Simulation summary

formula; space group; theory; remark; result
HfCu2P2; P-3m1, no. 164; DFT (r2SCAN); -; volume 15.2 Å³/atom
Rb3NiCl5; P6_3/mcm, no. 193; r²SCAN+U; -; calculated E_gap 1.26 eV
CeYAl2O6; Pmc2_1, no. 26; DFT (PBE); -; magnetization M 0.10 μ_B/atom
beta-ferrous molybdate; C2/m, no. 12; r²SCAN+U; the magnetic order is undecided; "largest site-resolved magnetic moment 3.46 Bohr magnetons; net magnetization 0.56 T"